First-principles data

P-AuBr, sheet, 1 layer by HSE06@PBE -> calculated band gap 2.86 eV
monoclinic ordered Hf0.5Zr0.5SnS4 [#6], sheet, 2 layers by DFT (LDA) -> ionization potential 6.74 eV